DFT results

Q: What does r²SCAN+rVV10 give for monoclinic C18H14ClF3O2 (P21, No. 4)?
A: The number of electrons in occupied 2p states per C atom is 2.7, the DOS-weighted average of E − E_VBM over occupied C 2p states is -4.77 eV, the number of electrons in occupied 1s states per H atom is 0.7, the DOS-weighted average of E − E_VBM over occupied H 1s states is -5.23 eV, the number of electrons in occupied 2p states per O atom is 4.5 and the DOS-weighted average of E − E_VBM over occupied O 2p states is -4.47 eV.

Task: estimate the r2SCAN meta-GGA result for triclinic Ga11 Mn4 (P-1, No. 2).
Answer: number of electrons in occupied 3d states per Mn atom 5.8, manganese 3d band centre (filled states only, Fermi level at zero) -2.63 eV, number of electrons in occupied 4s states per Ga atom 1.1, gallium 4s band centre (filled states only, Fermi level at zero) -6.38 eV, number of electrons in occupied 4p states per Ga atom 2.1 and gallium 4p band centre (filled states only, Fermi level at zero) -4.29 eV